Relaxed structures from a DFT study of interstitial In near the interface of amorphous SiO2 on amorphous InGaZnO4 (model 2)

They can include metastable forms and reference structures, such as a clean host or a free molecule. Learned potentials proposed many of the starting structures, and made any amorphous part.

A periodic cell (Ga20In21O150Si35Zn20, charge +3), relaxed in r2SCAN:
246
Lattice="11 0 0 0 11 0 0 0 26.7144" pbc="T T T"
In 8.36 5.795 0.019
O 3.514 9.098 0.124
In 10.972 9.107 0.056
Zn 9.04 1.244 0.234
O 7.003 1.498 0.232
Zn 10.786 3.595 0.525
O 7.239 3.986 0.565
O 6.66 6.902 0.731
Zn 5.872 0.149 0.854
O 6.782 9.482 0.911
O 9.73 10.642 1.031
Ga 2.553 10.549 1.083
Zn 2.657 7.588 1.171
O 9.751 7.954 1.351
Zn 2.428 2.573 1.667
O 3.948 6.285 1.691
O 4.243 0.103 1.767
O 9.652 2.527 1.846
O 1.481 9.201 1.81
O 1.121 4.135 1.906
O 9.102 5.425 2.041
O 1.649 0.893 2.168
Zn 10.729 6.657 2.302
In 8.475 9.331 2.284
Zn 10.606 0.768 2.434
In 7.927 3.506 2.572
In 5.719 6.715 2.585
O 1.483 6.87 2.979
O 3.43 3.302 3.123
In 2.828 5.276 3.137
Ga 4.596 10.324 3.422
O 6.669 2.111 3.476
O 7.451 7.722 3.459
In 0.067 3.6 3.588
O 6.802 5.141 3.643
Ga 1.681 8.633 3.609
O 8.929 10.913 3.597
Ga 8.526 6.097 3.764
O 3.591 8.808 3.763
O 6.371 10.245 3.841
Zn 4.855 2.427 3.998
Zn 1.959 0.876 4.229
O 0.203 1.706 4.314
O 9.237 4.162 4.333
O 4.467 6.266 4.422
O 10.044 6.89 4.428
O 3.895 0.66 4.508
Ga 7.386 0.731 4.499
O 0.942 10.045 4.584
Zn 10.111 0.163 5.139
O 1.527 4.682 5.052
Zn 6.932 8.709 5.146
Ga 5.819 5.213 5.322
Ga 3.769 7.713 5.451
O 1.854 7.811 5.576
O 4.66 3.69 5.657
O 8.672 1.427 5.779
Ga 2.791 3.652 6.007
In 0.299 6.374 6.016
O 5.085 8.964 6.083
O 6.681 6.755 6.189
O 8.293 9.641 6.19
O 6.228 0.978 6.256
O 2.361 1.872 6.302
In 9.192 3.349 6.285
O 7.216 4.252 6.387
Ga 1.118 9.519 6.399
In 4.405 10.976 6.466
O 10.972 10.987 6.919
Zn 6.122 2.788 7.017
O 4.035 6.634 7.044
O 9.719 5.325 7.053
O 2.662 10.053 7.215
Ga 0.867 1.507 7.346
Ga 7.901 5.854 7.272
Zn 7.94 0.417 7.353
O 10.965 8.398 7.475
Zn 5.557 7.763 7.602
Ga 9.147 8.893 7.599
O 10.73 2.903 7.693
O 2.664 4.073 7.829
Ga 2.966 5.854 8.238
O 1.16 6.223 8.304
O 8.386 7.388 8.316
O 4.476 0.644 8.524
O 7.755 2.044 8.571
Zn 3.426 2.447 8.619
O 5.306 3.354 8.741
Zn 0.22 4.506 8.723
O 8.474 10.101 8.879
O 7.361 5.273 9.03
O 1.723 1.302 9.063
Ga 0.761 7.933 9.214
In 2.889 10.418 9.255
O 5.428 8.314 9.395
O 2.643 8.283 9.567
Ga 5.766 4.851 9.71
In 5.963 1.54 9.819
Ga 8.865 6.282 9.828
Ga 8.751 2.842 9.943
O 3.997 5.826 9.86
O 9.641 4.518 10.142
O 0.667 9.847 10.072
Zn 9.87 10.634 10.115
O 10.41 7.327 10.292
In 7.098 9.046 10.408
O 10.043 1.578 10.495
Ga 0.811 2.049 10.493
O 1.209 3.846 10.541
O 3.869 2.329 10.598
Ga 4.094 7.688 10.651
O 6.354 10.905 11.023
O 7.898 7.127 11.18
O 7.45 2.453 11.256
In 3.36 4.255 11.27
O 3.489 10.713 11.523
O 5.652 4.807 11.564
O 8.812 9.814 11.655
Zn 10.956 4.778 11.861
In 1.603 9.802 11.919
O 5.405 8.023 12.028
O 1.409 1.352 12.175
Ga 3.376 1.48 12.184
O 2.785 8.049 12.298
In 9.619 7.957 12.336
In 7.791 0.588 12.393
O 2.258 5.168 12.678
Zn 6.383 3.36 12.751
In 6.648 6.381 12.754
O 10.73 6.342 12.889
O 4.028 3.022 13.052
Zn 1.508 6.847 13.291
O 0.248 9.104 13.402
In 4.27 9.231 13.383
O 10.171 3.619 13.518
O 6.384 1.628 13.625
O 7.727 4.681 13.553
O 9.41 0.773 13.8
O 8.136 7.516 13.842
In 0.29 1.94 13.889
O 2.439 10.299 14.004
In 3.298 4.646 14.345
O 5.132 6.019 14.291
O 5.701 10.296 14.337
Si 8.951 4.17 14.508
Si 1.102 9.71 14.677
Si 5.71 0.812 14.876
O 1.945 2.731 14.867
O 4.182 1.261 15.234
O 2.15 6.225 15.239
O 8.693 9.597 15.195
Si 9.535 10.946 15.214
Si 8.056 8.105 15.341
O 0.203 10.938 15.274
O 8.297 2.947 15.354
O 3.947 8.052 15.482
Si 5.21 6.978 15.613
O 9.581 5.125 15.674
O 6.489 7.923 15.735
O 1.347 8.638 15.828
Si 3.096 2.232 15.898
Si 2.487 7.529 16.131
O 6.598 1.128 16.201
O 3.888 3.701 16.202
O 9.17 0.799 16.505
Si 7.988 1.898 16.539
O 8.873 7.411 16.531
O 4.981 6.005 16.869
Si 9.234 5.923 17.059
O 2.467 1.677 17.221
Si 4.588 4.556 17.461
O 2.674 7.437 17.701
O 7.987 5.214 17.817
O 8.092 2.563 17.992
O 5.86 3.748 17.951
O 10.405 6.082 18.156
O 0.409 0.619 18.381
Si 7.371 3.899 18.537
Si 1.69 1.603 18.627
O 3.53 4.697 18.635
O 1.211 3.049 19.153
Si 2.522 7.799 19.283
O 9.71 9.615 19.353
O 2.763 0.949 19.642
O 2.971 9.311 19.588
Si 10.672 10.902 19.639
Si 10.756 6.452 19.714
O 1.006 7.47 19.69
O 7.418 3.938 20.138
O 3.483 6.844 20.137
Si 3.694 5.256 20.17
O 9.778 1.006 20.427
O 0.083 5.045 20.461
O 9.605 7.282 20.514
Si 2.486 10.583 20.474
Si 1.141 3.818 20.59
O 0.891 10.446 20.621
O 5.175 5.062 20.696
Si 9.177 8.838 20.719
O 2.578 4.456 21
O 7.591 8.903 21.082
Si 6.482 4.434 21.377
O 0.828 2.687 21.7
Si 9.285 0.475 21.882
O 9.738 9.863 21.917
O 3.153 10.736 21.912
O 7.665 0.432 21.956
O 7.253 5.545 22.229
O 5.965 3.199 22.28
O 5.518 9.82 22.323
Si 7.112 9.919 22.285
O 9.945 1.413 23.019
Si 4.322 10.653 23.004
Si 0.366 2.194 23.16
O 9.559 4.99 23.34
O 8.817 7.405 23.393
O 4.908 1.086 23.462
Si 8.207 5.893 23.487
Si 5.353 2.619 23.638
O 7.703 9.667 23.786
O 1.339 1.205 24.025
O 0.417 3.475 24.135
O 3.998 3.385 24.179
O 0.913 6.007 24.251
O 3.755 9.91 24.317
Si 10.737 4.898 24.417
Si 8.821 8.665 24.408
O 6.481 2.817 24.8
O 3.196 7.347 24.826
O 7.49 5.62 24.882
O 10.229 9.251 24.865
Si 3.965 8.686 25.338
Si 2.015 6.377 25.378
O 5.56 8.394 25.442
Si 1.193 1.288 25.643
Si 3.47 3.545 25.693
O 8.15 8.12 25.826
O 2.719 4.959 25.9
O 10.192 4.928 25.976
O 10.79 1.887 26.198
O 2.397 2.361 26.232
O 1.489 10.834 26.286
Si 6.362 2.938 26.407
Si 6.707 8.252 26.544
O 1.26 7.155 26.591
O 4.749 3.212 26.696

A periodic cell (Ga20In21O150Si35Zn20, charge +3), relaxed in r2SCAN:
246
Lattice="11 0 0 0 11 0 0 0 26.7144" pbc="T T T"
In 8.36 5.793 0.031
O 3.506 9.08 0.137
In 10.974 9.084 0.062
Zn 9.043 1.226 0.228
O 7.004 1.484 0.222
Zn 10.789 3.582 0.543
O 7.251 3.969 0.557
O 6.651 6.892 0.733
Zn 5.87 0.146 0.869
O 6.773 9.473 0.909
O 9.721 10.617 1.016
Ga 2.546 10.529 1.1
Zn 2.661 7.571 1.202
O 9.748 7.925 1.35
Zn 2.434 2.549 1.677
O 3.94 6.252 1.712
O 4.236 0.088 1.778
O 1.478 9.184 1.844
O 9.661 2.499 1.861
O 1.125 4.111 1.929
O 9.105 5.404 2.05
O 1.63 0.875 2.179
Zn 10.735 6.645 2.316
In 8.468 9.314 2.274
Zn 10.592 0.737 2.443
In 7.937 3.49 2.566
In 5.713 6.688 2.591
O 1.482 6.843 3.015
O 3.451 3.271 3.12
In 2.828 5.24 3.167
O 7.454 7.692 3.445
Ga 4.613 10.283 3.422
O 6.684 2.09 3.468
In 0.082 3.558 3.611
O 6.807 5.111 3.641
Ga 1.707 8.608 3.646
O 8.984 10.881 3.596
O 3.621 8.754 3.737
Ga 8.528 6.074 3.77
O 6.408 10.236 3.778
Zn 4.866 2.386 4.007
Zn 1.962 0.832 4.225
O 9.248 4.133 4.343
O 0.228 1.682 4.375
O 4.469 6.215 4.446
O 10.04 6.863 4.449
O 3.894 0.617 4.505
Ga 7.416 0.708 4.476
O 1.026 10.015 4.672
O 1.546 4.628 5.091
Zn 6.944 8.703 5.105
Zn 10.153 0.099 5.175
Ga 5.83 5.156 5.317
Ga 3.797 7.672 5.468
O 1.893 7.772 5.602
O 4.668 3.644 5.674
O 8.69 1.37 5.773
In 0.316 6.364 6.021
O 5.109 8.953 6.009
Ga 2.801 3.595 6.066
O 8.327 9.604 6.137
O 6.216 0.948 6.219
O 6.705 6.705 6.156
In 9.201 3.293 6.277
O 2.428 1.794 6.399
O 7.232 4.204 6.393
Ga 1.212 9.48 6.512
In 4.369 10.959 6.469
Zn 6.116 2.75 7.039
O 0.03 10.928 6.957
O 9.736 5.288 7.078
O 4.061 6.649 7.106
Zn 7.885 0.371 7.314
Ga 7.906 5.811 7.261
Ga 0.893 1.454 7.437
O 2.782 9.862 7.399
Zn 5.652 7.745 7.539
O 10.973 8.321 7.471
Ga 9.173 8.868 7.553
O 10.722 2.863 7.705
O 2.682 4.025 7.88
Ga 2.997 5.811 8.274
O 1.185 6.197 8.348
O 8.367 7.383 8.286
O 4.58 0.577 8.532
O 7.74 2.017 8.533
Zn 3.412 2.282 8.631
Zn 0.132 4.538 8.647
O 5.296 3.304 8.769
O 8.468 10.095 8.808
O 7.291 5.301 9.018
O 1.722 1.324 9.11
O 5.46 8.665 9.16
Ga 0.71 7.884 9.276
In 3.703 9.824 9.338
Ga 5.731 4.806 9.755
Ga 8.771 6.277 9.819
In 5.98 1.539 9.852
Ga 8.767 2.774 9.88
O 3.992 5.698 9.896
O 2.592 8.072 9.938
O 0.489 9.669 10.037
O 9.578 4.481 10.111
Zn 9.833 10.634 10.07
O 10.361 7.171 10.329
In 7.118 9.093 10.292
O 10.038 1.542 10.459
Ga 0.787 2.035 10.481
O 3.937 2.206 10.641
O 1.14 3.838 10.734
O 6.291 10.872 11.048
O 7.812 7.191 11.146
O 7.523 2.379 11.237
In 3.233 4.102 11.179
Ga 3.545 7.181 11.346
O 5.743 4.76 11.616
O 8.754 9.819 11.612
O 3.524 10.608 11.582
Zn 10.689 4.764 11.818
In 1.525 9.876 11.776
O 1.351 1.234 12.132
O 5.126 7.885 12.093
Ga 3.31 1.39 12.187
In 9.602 7.985 12.307
In 7.713 0.522 12.441
O 2.852 5.709 12.418
O 2.516 8.198 12.648
Zn 6.704 3.432 12.697
In 6.606 6.435 12.735
O 10.667 6.307 12.921
O 3.607 3.055 13.017
O 0.116 9.295 13.296
Zn 1.38 6.783 13.433
In 4.184 9.354 13.405
O 10.204 3.601 13.515
O 7.875 4.798 13.514
O 6.288 1.754 13.554
O 9.345 0.789 13.818
O 8.081 7.6 13.815
In 0.287 1.879 13.883
O 2.373 10.473 14.039
In 3.468 4.755 14.234
O 5.685 10.415 14.278
O 5.247 6.007 14.385
Si 9.029 4.215 14.515
Si 1.042 9.76 14.576
Si 5.658 0.936 14.829
O 1.794 2.749 14.959
O 4.131 1.372 15.179
O 2.182 6.149 15.205
O 8.623 9.644 15.234
Si 9.49 10.973 15.237
O 8.278 3.021 15.326
Si 8.031 8.143 15.335
O 0.143 10.919 15.316
O 3.925 8.057 15.452
O 1.284 8.537 15.584
O 9.672 5.128 15.701
Si 5.213 7.029 15.662
O 6.475 7.991 15.784
Si 3.03 2.312 15.889
Si 2.452 7.519 16.048
O 6.562 1.232 16.144
O 3.852 3.785 16.146
O 9.127 0.857 16.507
Si 7.962 1.97 16.512
O 8.886 7.415 16.475
O 4.907 6.089 16.927
Si 9.261 5.952 17.055
O 2.556 1.754 17.28
Si 4.546 4.596 17.437
O 2.534 7.502 17.628
O 7.996 5.262 17.8
O 5.852 3.816 17.883
O 8.066 2.62 17.97
O 10.414 6.141 18.161
O 0.439 0.668 18.383
Si 7.346 3.957 18.51
Si 1.72 1.652 18.649
O 3.512 4.665 18.637
O 1.211 3.087 19.179
Si 2.498 7.832 19.228
O 9.717 9.66 19.341
O 2.938 9.348 19.531
Si 10.681 10.949 19.63
O 2.769 0.988 19.685
Si 10.746 6.478 19.731
O 1.025 7.459 19.738
O 3.535 6.888 19.998
O 7.368 3.982 20.11
Si 3.678 5.298 20.144
O 9.782 1.045 20.426
O 0.02 5.056 20.469
O 9.6 7.327 20.511
Si 2.481 10.597 20.468
Si 1.119 3.865 20.606
O 0.886 10.475 20.62
O 5.136 5.094 20.726
Si 9.18 8.883 20.708
O 2.528 4.574 20.997
O 7.596 8.946 21.073
Si 6.453 4.452 21.376
O 0.85 2.731 21.725
Si 9.29 0.508 21.882
O 9.742 9.896 21.911
O 3.154 10.688 21.909
O 7.671 0.461 21.972
O 7.247 5.539 22.237
O 5.946 3.204 22.269
O 5.532 9.827 22.343
Si 7.124 9.943 22.294
O 9.957 1.438 23.02
Si 4.317 10.645 23.009
Si 0.38 2.212 23.175
O 4.881 1.092 23.448
O 9.557 4.987 23.359
O 8.802 7.402 23.393
Si 8.201 5.887 23.496
Si 5.34 2.62 23.631
O 7.722 9.679 23.79
O 1.346 1.209 24.034
O 3.991 3.388 24.184
O 0.424 3.481 24.164
O 0.902 6.013 24.272
O 3.754 9.91 24.329
Si 10.732 4.899 24.44
Si 8.822 8.658 24.412
O 6.475 2.806 24.789
O 3.186 7.345 24.832
O 7.487 5.616 24.893
O 10.239 9.223 24.868
Si 3.957 8.681 25.348
Si 2.012 6.372 25.394
O 5.551 8.384 25.443
Si 1.198 1.28 25.654
Si 3.47 3.541 25.701
O 8.143 8.117 25.828
O 2.716 4.953 25.911
O 10.19 4.921 25.999
O 10.793 1.878 26.207
O 2.402 2.353 26.245
O 1.49 10.824 26.297
Si 6.367 2.927 26.398
Si 6.698 8.242 26.544
O 1.265 7.146 26.615
O 4.756 3.206 26.695

A periodic cell (Ga20In21O150Si35Zn20, charge +3), relaxed in r2SCAN:
246
Lattice="11 0 0 0 11 0 0 0 26.7144" pbc="T T T"
O 4.736 3.09 0.019
O 1.278 6.933 0.082
O 3.604 9.107 0.134
In 10.945 9.136 0.057
Zn 8.992 1.186 0.228
O 6.994 1.403 0.229
Zn 10.757 3.464 0.51
O 7.222 3.899 0.566
O 6.631 6.843 0.687
O 6.815 9.432 0.852
Zn 5.882 0.077 0.955
O 9.709 10.601 0.998
Ga 2.567 10.531 1.084
Zn 2.786 7.661 1.158
O 9.851 7.911 1.361
Zn 10.973 6.365 1.649
Zn 2.419 2.538 1.674
O 3.871 6.247 1.71
O 4.228 0.059 1.805
O 1.52 9.112 1.772
O 9.638 2.468 1.854
O 1.059 4.15 1.882
O 9.118 5.409 1.97
O 1.616 0.847 2.114
In 8.498 9.255 2.251
Zn 10.557 0.687 2.458
In 7.956 3.515 2.605
In 5.672 6.682 2.554
O 3.44 3.299 3.065
In 2.779 5.256 3.175
O 1.174 6.722 3.226
O 7.359 7.739 3.332
O 6.668 2.098 3.405
Ga 4.587 10.235 3.465
O 8.963 10.833 3.547
In 0.074 3.456 3.575
O 6.829 5.154 3.583
Ga 8.534 6.189 3.611
Ga 1.608 8.549 3.576
O 3.538 8.709 3.657
O 6.394 10.254 3.721
Zn 4.859 2.409 3.971
Zn 1.967 0.764 4.167
O 0.236 1.58 4.283
O 9.327 4.2 4.33
Ga 7.391 0.712 4.421
O 4.461 6.237 4.409
O 3.883 0.629 4.453
O 0.97 9.965 4.585
O 9.599 7.158 4.693
O 1.569 4.564 5.008
Zn 6.973 8.717 5.076
Zn 10.1 0.048 5.159
Ga 5.859 5.205 5.281
In 0.251 6.302 5.423
Ga 3.769 7.725 5.414
O 8.684 1.374 5.636
O 4.707 3.681 5.611
O 1.839 7.746 5.587
O 5.061 9.05 5.887
Ga 2.887 3.608 6.03
O 6.707 6.786 6.138
O 8.338 9.65 6.126
O 6.226 1.017 6.209
In 9.137 3.269 6.305
O 7.226 4.306 6.321
O 2.548 1.811 6.356
Ga 1.186 9.444 6.432
In 4.347 0.134 6.474
O 0.057 10.927 6.89
O 9.844 5.318 6.969
O 4.006 6.759 7.044
Zn 6.226 2.797 7.145
Ga 7.98 5.87 7.185
Zn 7.899 0.451 7.282
O 10.941 2.885 7.315
O 2.748 9.956 7.273
Ga 1.01 1.399 7.36
Zn 5.63 7.824 7.44
O 10.995 8.364 7.516
Ga 9.175 8.895 7.537
O 2.682 4.204 7.789
Zn 0.509 4.539 7.923
O 8.076 2.365 8.144
O 8.41 7.389 8.287
Ga 3.086 5.987 8.368
O 4.522 0.72 8.558
Zn 3.379 2.548 8.802
O 5.393 3.262 8.84
O 1.236 6.07 8.839
O 8.431 10.151 8.78
O 7.369 5.236 8.988
O 5.492 8.829 8.994
O 1.737 1.448 9.064
Ga 0.724 8.113 9.222
In 3.646 9.862 9.183
O 2.607 8.006 9.652
Ga 8.642 2.872 9.809
Ga 5.764 4.783 9.82
O 4.277 5.904 9.793
Ga 8.725 6.268 9.817
O 0.428 9.745 10.118
Zn 9.765 10.736 10.078
In 5.529 1.513 10.236
O 9.968 1.65 10.158
In 7.076 9.11 10.241
O 10.386 7.25 10.294
Ga 0.723 1.98 10.471
O 9.47 4.557 10.501
O 3.877 2.637 10.783
O 1.245 3.699 10.886
In 0.694 5.662 10.869
O 7.394 2.283 11.121
Ga 3.643 7.203 11.127
O 7.876 7.248 11.148
O 3.451 10.615 11.102
O 6.1 10.75 11.229
O 8.699 9.853 11.581
Ga 2.951 3.83 11.677
O 5.992 4.846 11.691
O 5.248 7.972 11.836
In 1.563 10.139 11.79
O 2.719 5.71 11.987
O 0.878 1.118 12.082
In 9.601 8.081 12.3
Zn 9.712 4.578 12.449
O 2.683 8.288 12.421
In 7.52 0.449 12.542
Zn 6.832 3.457 12.713
O 10.815 6.261 12.714
In 6.579 6.572 12.708
In 4.373 9.735 12.752
O 2.765 3.423 13.437
Zn 1.386 7.209 13.425
O 0.278 9.007 13.398
O 6.182 1.934 13.596
O 8.173 4.577 13.703
O 10.333 3.299 13.838
O 8.193 7.446 13.82
In 1.057 2.032 13.885
O 2.321 10.608 13.852
O 8.834 0.642 14.003
O 5.64 10.541 14.12
O 5.175 6.253 14.337
In 3.381 5.092 14.372
Si 1.074 9.896 14.573
Si 5.579 1.021 14.809
Si 9.186 3.891 14.86
O 0.07 0.068 15.074
O 4.098 1.506 15.242
O 2.107 6.53 15.157
O 9.044 9.318 15.339
Si 9.437 10.88 15.252
Si 8.156 7.984 15.369
O 3.998 8.246 15.638
O 1.654 2.576 15.7
O 8.266 2.891 15.687
Si 5.265 7.237 15.679
O 6.569 8.151 15.671
O 1.43 8.945 15.816
O 9.905 4.895 15.909
Si 2.511 7.801 16.144
O 6.487 1.067 16.151
Si 3.159 2.425 16.17
O 3.912 3.976 16.182
O 8.696 7.034 16.527
O 9.041 0.558 16.652
Si 7.884 1.677 16.688
O 5.125 6.201 16.905
Si 9.391 5.745 17.206
Si 4.689 4.742 17.46
O 3.119 1.942 17.684
O 2.557 7.515 17.7
O 5.955 3.889 17.882
O 8.337 4.883 18.057
O 7.857 2.235 18.187
O 10.543 6.247 18.207
O 0.697 0.797 18.425
Si 7.391 3.712 18.627
O 3.651 4.861 18.656
Si 1.968 1.781 18.809
O 1.362 3.209 19.257
Si 2.58 7.927 19.278
O 9.842 9.768 19.289
O 2.985 9.469 19.492
Si 10.816 0.056 19.592
Si 10.849 6.568 19.782
O 1.135 7.534 19.85
O 2.853 1.105 19.983
O 3.663 7.044 20.064
O 7.329 3.754 20.218
Si 3.788 5.447 20.177
O 9.882 1.134 20.385
O 0.096 5.148 20.536
O 9.681 7.432 20.502
Si 2.531 10.628 20.543
Si 9.273 8.993 20.645
O 0.935 10.518 20.645
Si 1.232 3.994 20.67
O 5.239 5.188 20.751
O 2.63 4.736 21.034
O 7.681 9.042 20.993
Si 6.47 4.414 21.413
Si 9.357 0.591 21.831
O 0.966 2.861 21.794
O 9.8 9.984 21.877
O 7.738 0.524 21.961
O 3.171 10.524 21.989
O 7.359 5.487 22.189
O 5.871 3.239 22.332
O 5.624 9.834 22.326
Si 7.215 9.989 22.254
O 10.011 1.525 22.975
Si 4.385 10.582 23.018
Si 0.444 2.255 23.185
O 4.894 1.048 23.449
O 9.622 4.956 23.383
O 8.849 7.37 23.366
Si 8.261 5.856 23.464
Si 5.317 2.578 23.664
O 7.803 9.674 23.749
O 1.367 1.189 24.021
O 3.953 3.304 24.221
O 0.482 3.465 24.255
O 3.826 9.847 24.337
O 0.927 5.999 24.364
Si 8.866 8.625 24.382
Si 10.764 4.875 24.489
O 6.454 2.758 24.819
O 7.488 5.568 24.827
O 10.292 9.171 24.842
O 3.161 7.305 24.971
O 5.592 8.291 25.396
Si 4.013 8.635 25.355
Si 2.037 6.269 25.503
Si 1.182 1.214 25.636
Si 3.461 3.437 25.739
O 8.183 8.068 25.795
O 2.747 4.86 25.971
O 10.191 4.898 26.04
O 10.763 1.785 26.181
O 2.371 2.276 26.269
O 1.497 10.752 26.263
Si 6.347 2.837 26.428
Si 6.737 8.198 26.506
In 8.279 5.685 26.694

A periodic cell (Ga20In21O150Si35Zn20, charge +3), relaxed in r2SCAN:
246
Lattice="11 0 0 0 11 0 0 0 26.7144" pbc="T T T"
In 8.372 5.806 0.05
In 10.969 9.077 0.062
Zn 9.035 1.213 0.225
O 6.994 1.494 0.211
O 3.519 9.07 0.165
Zn 10.777 3.57 0.542
O 7.242 3.98 0.557
O 6.673 6.907 0.744
Zn 5.861 0.16 0.871
O 6.767 9.486 0.909
O 9.716 10.604 1.017
Ga 2.537 10.529 1.099
Zn 2.655 7.567 1.214
O 9.73 7.901 1.337
Zn 2.417 2.541 1.684
O 3.93 6.236 1.709
O 4.225 0.097 1.775
O 1.461 9.185 1.839
O 9.641 2.489 1.855
O 1.106 4.104 1.938
O 9.094 5.386 2.066
O 1.615 0.867 2.181
Zn 10.714 6.631 2.327
In 8.457 9.295 2.27
Zn 10.575 0.726 2.445
In 7.914 3.472 2.56
In 5.701 6.671 2.583
O 1.469 6.838 3.004
O 3.431 3.262 3.129
In 2.807 5.229 3.164
O 7.436 7.672 3.445
Ga 4.586 10.268 3.41
O 6.659 2.069 3.455
In 0.052 3.546 3.611
O 6.78 5.089 3.637
Ga 1.683 8.601 3.639
O 8.953 10.862 3.591
O 3.596 8.739 3.731
Ga 8.503 6.051 3.778
O 6.376 10.214 3.778
Zn 4.843 2.364 4.007
Zn 1.928 0.821 4.23
O 9.216 4.113 4.348
O 0.183 1.661 4.359
O 4.44 6.198 4.446
O 10.021 6.838 4.446
O 3.865 0.598 4.492
Ga 7.384 0.686 4.468
O 0.994 9.998 4.666
O 1.514 4.612 5.09
Zn 6.903 8.685 5.094
Zn 10.116 0.075 5.174
Ga 5.797 5.127 5.307
Ga 3.763 7.651 5.468
O 1.862 7.752 5.598
O 4.636 3.619 5.678
O 8.651 1.34 5.773
In 0.281 6.338 6.025
O 5.073 8.93 6.015
Ga 2.768 3.567 6.054
O 6.676 6.674 6.143
O 8.293 9.575 6.119
O 6.17 0.93 6.207
In 9.166 3.263 6.274
O 2.388 1.764 6.361
O 7.195 4.174 6.389
Ga 1.169 9.449 6.502
In 4.324 10.947 6.455
O 0.001 10.899 6.953
Zn 6.08 2.729 7.059
O 9.691 5.261 7.096
O 4.019 6.621 7.112
Zn 7.825 0.336 7.301
Ga 7.855 5.773 7.265
Ga 0.871 1.425 7.421
O 10.91 8.271 7.429
O 2.744 9.834 7.391
Zn 5.629 7.699 7.521
Ga 9.112 8.834 7.545
O 10.707 2.842 7.673
O 2.646 3.99 7.872
Ga 2.968 5.765 8.274
O 1.155 6.164 8.333
O 8.307 7.352 8.296
O 4.531 0.569 8.525
O 7.657 1.996 8.503
Zn 3.389 2.28 8.66
Zn 0.082 4.502 8.652
O 5.231 3.286 8.792
O 8.376 10.056 8.788
O 7.206 5.274 9.018
O 1.712 1.317 9.096
Ga 0.629 7.824 9.232
O 5.399 8.576 9.158
In 3.69 9.781 9.304
Ga 5.669 4.768 9.811
Ga 8.707 6.216 9.816
In 5.928 1.505 9.853
Ga 8.684 2.725 9.864
O 3.916 5.659 9.937
O 0.358 9.603 9.949
O 2.509 8.076 10.007
O 9.49 4.426 10.121
Zn 9.715 10.593 10.092
O 9.969 1.494 10.334
O 10.319 7.08 10.311
In 7.06 9.011 10.277
Ga 0.694 1.992 10.431
O 3.954 2.228 10.745
O 1.038 3.811 10.671
O 6.166 10.789 11.007
O 7.455 2.297 11.217
In 3.081 4.066 11.214
O 7.776 7.122 11.154
Ga 3.547 7.151 11.36
O 3.461 10.537 11.456
In 1.502 9.729 11.614
O 8.652 9.743 11.591
O 5.73 4.739 11.67
Zn 10.612 4.743 11.809
O 1.243 1.126 12.027
Ga 3.177 1.279 12.121
O 5.137 7.875 12.079
In 9.575 7.955 12.277
In 7.455 0.399 12.491
O 2.861 5.683 12.47
Zn 6.85 3.448 12.677
O 2.545 8.186 12.682
In 6.607 6.404 12.771
O 10.673 6.293 12.902
O 2.932 2.95 13.078
O 0.165 9.275 13.214
In 4.202 9.377 13.345
Zn 1.355 6.819 13.45
O 6.051 1.93 13.509
O 8.026 4.777 13.489
O 10.324 3.533 13.558
O 8.969 0.766 13.778
O 8.103 7.571 13.81
In 0.764 2.083 13.885
O 2.423 10.609 13.919
O 5.694 10.552 14.135
In 3.387 4.771 14.308
O 5.23 6.041 14.411
Si 1.069 9.897 14.44
Si 9.14 4.179 14.542
Si 5.604 1.051 14.798
O 0.131 0.14 15.005
Si 9.447 0.021 15.103
O 2.17 6.289 15.226
O 4.092 1.423 15.267
Si 8.091 8.127 15.33
O 8.873 9.535 15.26
O 1.816 2.95 15.39
O 8.315 3.069 15.391
O 3.961 8.159 15.418
Si 5.246 7.124 15.644
O 1.353 8.767 15.553
O 9.809 5.112 15.704
O 6.497 8.114 15.696
Si 2.468 7.686 16.024
O 6.573 1.261 16.075
Si 3.153 2.426 16.108
O 4.029 3.884 16.178
O 9.141 0.819 16.455
Si 7.989 1.942 16.503
O 8.796 7.301 16.498
O 5.01 6.234 16.96
Si 9.376 5.909 17.07
O 2.856 1.855 17.539
Si 4.676 4.736 17.472
O 2.573 7.663 17.602
O 5.959 3.937 17.923
O 8.241 5.126 17.905
O 8.032 2.498 18.006
O 10.548 6.249 18.122
O 0.573 0.777 18.414
Si 7.447 3.891 18.569
O 3.589 4.776 18.628
Si 1.838 1.757 18.786
O 1.286 3.199 19.234
Si 2.569 7.949 19.212
O 9.755 9.77 19.298
O 2.996 9.466 19.529
Si 10.743 0.035 19.611
Si 10.824 6.583 19.706
O 1.111 7.553 19.747
O 2.79 1.099 19.912
O 3.628 7.004 19.956
Si 3.75 5.414 20.135
O 7.414 3.914 20.169
O 9.847 1.133 20.412
O 0.072 5.172 20.476
O 9.654 7.43 20.452
Si 2.5 10.637 20.545
Si 1.181 3.998 20.647
O 0.903 10.495 20.62
O 5.216 5.177 20.692
Si 9.216 8.979 20.659
O 2.593 4.721 21.006
O 7.63 9.027 21.031
Si 6.479 4.47 21.384
O 0.905 2.872 21.774
Si 9.329 0.584 21.858
O 9.767 9.972 21.88
O 7.708 0.531 21.955
O 3.131 10.607 22.002
O 7.282 5.546 22.246
O 5.894 3.258 22.274
O 5.57 9.887 22.338
Si 7.164 10.008 22.27
O 9.994 1.513 22.997
Si 4.346 10.657 23.043
Si 0.415 2.279 23.189
O 4.866 1.13 23.439
O 9.578 5.005 23.38
O 8.812 7.426 23.389
Si 8.224 5.909 23.508
Si 5.314 2.657 23.636
O 7.759 9.723 23.763
O 1.364 1.246 24.034
O 3.964 3.412 24.198
O 0.444 3.509 24.227
O 0.908 6.043 24.276
Si 8.834 8.687 24.402
O 3.827 9.947 24.393
Si 10.744 4.928 24.468
O 6.458 2.839 24.786
O 3.186 7.372 24.83
O 7.51 5.644 24.906
O 10.255 9.24 24.862
Si 2.017 6.398 25.398
Si 3.975 8.685 25.374
O 5.56 8.355 25.451
Si 1.2 1.289 25.654
Si 3.457 3.561 25.719
O 8.15 8.16 25.82
O 2.713 4.98 25.927
O 10.205 4.95 26.027
O 10.786 1.866 26.21
O 2.389 2.373 26.263
O 1.504 10.83 26.285
Si 6.358 2.942 26.397
Si 6.711 8.253 26.547
O 1.265 7.168 26.615
O 4.747 3.22 26.703
